Compound	Space group	System	Functional	Remark	Result
β-Si3N4(0001) with 6.0 NH2 and 6.0 NH per nm²	-	band of the bend of NH bonded to two Si (mixed with the rock of BH2 bonded to B and N; the 3rd highest in wavenumber of 3 such; one mode per cell) at the reacting site after the step N-H* + B2H6 → N-B2H5* + H2, 1.5 nm² cell	GGA-PBEsol	not checked against measurements; the product may have lower forms	infrared intensity I⊥ (per cell, field perpendicular to the surface plane) 2.1 km/mol
amorphous Ga-Zn oxide (Ga:Zn = 1:1)	-	Ga atom (neighbours O at 1.81, 1.82 and 1.88 Å; H at 1.66 Å; nearest metal Zn at 2.93 Å; 1.66 Å from the defect) at an O vacancy holding two H (charge +2; as one H on metal and a hydroxyl; the missing O was bonded to 2 Ga and 1 Zn; nearest metals Zn at 1.7 Å, Ga at 1.8 Å, Ga at 3.0 Å, Ga at 3.1 Å and Ga at 3.6 Å)	HSE06 on r2SCAN geometries	such values missed their lab check; a learned potential made the glass; includes a lasting rearrangement of the glass	gallium-71 quadrupolar coupling C_Q -15.0 MHz; quadrupole asymmetry parameter η 0.39
five-coordinate site of ScF3(100)	-	ligand transfer F* + SiCl2(CH3)2 → Cl* + SiFCl(CH3)2, which hands Cl to a top Sc atom (originally bonded to 5 F), 1.62 nm² cell	HSE06-D3(BJ)//r2SCAN+rVV10	not checked against measurements	ΔE of the deepest bound state found vs. the separated reactants -1.53 eV; E(separated products) − E(most strongly bound state found) 1.20 eV
gaseous V(SiH3)3	-	name: tris(silyl)vanadium	G0W0@ωB97X-D3(BJ)//ωB97X-D3(BJ)	not checked against measurements	BE of occupied level 13 (levels counted from the highest, degeneracies grouped) 12.9 eV; BE of occupied level 14 (levels counted from the highest, degeneracies grouped) 13.4 eV; BE of occupied level 15 (levels counted from the highest, degeneracies grouped) 16.4 eV; BE of occupied level 16 (levels counted from the highest, degeneracies grouped) 17.5 eV; BE of occupied level 17 (levels counted from the highest, degeneracies grouped) 18.2 eV
clean bixbyite In2O3(111) surface	-	C atom (bonded to 2 H, C and S) of intact adsorbed EtSH, coverage 0.56 per nm²	r2SCAN ΔSCF on r2SCAN+rVV10 geometries	its lab check passed, but had no case like this; at best metastable, as a reacted form is lower	C 1s BE (vs. E_vac of the adsorbate-free surface, one-point calibration to experiment) 291.27 eV
(010) surface of non-polar orthorhombic (Pbcn) ZrO2	-	with water at a chemical potential of -1.5 eV from a free molecule's energy at 0 K, lowest termination found	r2SCAN+rVV10	this method missed its lab check; the Pbcn crystal isn't quite a minimum	surface energy γ 1.66 J m⁻²
wurtzite aluminum nitride	P63mc, no. 186	Si-O pair (Si(Al)–O(N)), charge -1, spin 1/2, about Cs symmetry, nucleus: Al with 4 N at 1.86 to 1.89 Å, 3.04 Å from the atom with the most spin, mean of 2 alike	DD-PBE0 on HSE06 geometries	the isotropic part lacks core polarization	²⁷Al isotropic hyperfine coupling constant 24.4 MHz; ²⁷Al anisotropic hyperfine constant b (A∥ = a + 2b) 0.99 MHz
lone P adatom on Ti-terminated TiN(111) with nothing else adsorbed	-	-	RPBE	not checked against measurements; the slab's magnetism may be an artefact	ΔE_ads from the free atom (negative = exothermic) -5.268 eV
Al(CH3)3* → Al(CH3)2* + CH3* on Ru(10-15) with 7.4 CH3/nm² preadsorbed	-	1.35 nm² cell	r2SCAN+rVV10//rev-vdW-DF2	the same calculation in rev-vdW-DF2 missed its lab check on clean surfaces' barriers; a bond is so stretched that an adsorbate may be little more than its pieces; the layer rearranges into a higher form than its reference, and a lower one may exist; an adsorbed state may be short-lived	forward activation barrier from the adsorbed reactant 0.33 eV
zinc-blende InP	F-43m	interstitial N, neutral, 1 unpaired electron	r²SCAN	rough, as an atom is too loosely held to be harmonic	on-site force constant of N along the softest direction 1.3 eV/Å²; on-site force constant of N along the intermediate principal axis 15.5 eV/Å²; on-site IFC of N (stiffest axis) 33.8 eV/Å²
dissociation of adsorbed SiH3Cl into SiH2Cl* and H* on the Co/Si-terminated (100) surface of CoSi at a Cp precoverage of 1.9 nm⁻²	-	1.56 nm² cell	harmonic transition-state theory on r2SCAN+rVV10//rev-vdW-DF2	the same calculation in rev-vdW-DF2 missed its lab check on clean surfaces' barriers; the slab's lower magnetic state isn't used	lg(k_rev/s⁻¹) at 300 °C, site-normalised, unit coverages 6.7; log10(sr) at 300 °C, with sr the reactive sticking coefficient without blocking by the layer 0.0
non-crystalline In–Ga–Zn oxide with [In]:[Ga]:[Zn] = 1:3:6	-	Ga atom (with a share of the trapped electrons; neighbours O at 1.86, 1.90, 1.99 and 2.11 Å; nearest metal In at 2.65 Å; 3.57 Å from the defect) at interstitial H (charge -1; as a hydroxyl; nearest metals Zn at 2.6 Å, Zn at 2.6 Å, Zn at 2.6 Å, Ga at 2.7 Å and Zn at 2.7 Å)	r²SCAN	not checked against measurements; a learned potential made the glass; metals trap two of the electrons, and in HSE06 such forms are almost never as stable as charge +1; includes a lasting rearrangement of the glass; without the cell's charged background, about 0.2 eV higher per unit of positive charge; with the core hole its sign may differ	Ga 1s binding energy shift in the initial-state approximation, relative to the Ga mean in the pristine film 0.04 eV; Ga 1s binding energy shift in the initial-state approximation, relative to the same atom without the defect 0.11 eV